VSn3S8 [P2/m, monoclinic], uniaxial strain ε = -0.8% along [010] by PBE+D3(BJ) => calculated band gap 0.0 eV
BaCuNiSb2 [I-4m2] by PBE => density 7.009 g/cm³, mean distance to the nearest neighbour 2.812 Å, lattice constant a 4.601 Å, lattice constant c 11.26 Å, mean distance from the Sb site to its 4 nearest neighbours 2.610 Å
ZrTiMo4N6 [P-3m1] by PBEsol => density of states within about 0.4 eV of the Fermi level 0.364 states/eV per atom
Cs2LiSbI6 [Fm-3m], -1.5% biaxial strain in the (001) plane by SevenNet-0 (machine-learned potential) (remark: without LO-TO splitting) => highest zone-center phonon frequency 177 cm-1
ordered CoGe0.5Si0.5 [P2_1, monoclinic], +1% (001) biaxial strain, out-of-plane dimension fixed by PBEsol => mean distance to the nearest neighbour 2.336 Å, shortest distance from Si to its first shell of neighbours 2.315 Å, longest distance from Si to its first shell of neighbours 2.827 Å
NaLaRu2O6 [P4/mmm, tetragonal] by PBE => density of states within about 0.2 eV of the Fermi level 0.690 states/eV per atom, spin polarisation near the Fermi level 13.38 %, largest spin moment on one atom 0.291 μB
ordered Mg0.75Zn0.25F2 [Pmmm, orthorhombic] by HSE06@PBE => calculated smallest direct gap 8.104 eV
ordered Cd0.25Mg0.75S [P3m1, trigonal] by PBEsol => density 2.818 g/cm³, mean distance to the nearest neighbour 2.456 Å, lattice constant a 4.043 Å, lattice constant c 13.05 Å, mean distance from the Mg site to its 4 nearest neighbours 2.453 Å
KF, free-standing 2D crystal by PBEsol => mean in-plane Young's modulus of the sheet 37.70 N/m
wurtzite ZnSe [P63mc] by PBE0@PBE => calculated band gap 2.9 eV; vs experiment: band gap 2.8 eV (wurtzite, 0 K, direct)
Ge3Si2C [Cm, monoclinic], [001], [010] shear strain component = +3% by PET-OMAD-S (machine-learned potential) => shear stress 1.229 GPa
NaLaTi2O6 [Fm-3m, cubic] by r2SCAN => lattice constant a 7.750 Å, density 5.046 g/cm³, mean distance to the nearest neighbour 2.098 Å, shortest distance from O to its first shell of neighbours 1.937 Å, longest distance from O to its first shell of neighbours 1.937 Å